gaseous Co(acac)(CO) (name: (acetylacetonato)(carbonyl)cobalt) was studied in ωB97M-V//ωB97X-D3(BJ), where its lowest-energy spin multiplicity equals 3.
gaseous Ir(SiH2Cl)Cl4 was studied in ωB97M-V//ωB97X-D3(BJ) (remark: a species has a lower, rearranged form), where its 2S+1 (ground state) equals 3.
gaseous CoCp(py) (name: (cyclopentadienyl)(pyridine)cobalt) was studied in ωB97M-V//ωB97X-D3(BJ), where its lowest-energy spin multiplicity equals 3.
Within ωB97M-V//ωB97X-D3(BJ), gaseous MnCp(CO)(CNMe)⁺ (cation of: carbonyl(cyclopentadienyl)(methyl isocyanide)manganese) (remark: a ground state's spin is unsure) is found to have a lowest-energy spin multiplicity of 6.